CaCuN in P4₂/mmc, no. 131 / SCAN (remark: doubtful: it includes the strain energy of another functional's geometry) / E_f -0.64 eV atom⁻¹
MgTa₂O₆ in C2/m, no. 12 / HSE06 hybrid DFT (remark: doubtful: it includes the strain energy of another functional's geometry) / E_f -2.89 eV atom⁻¹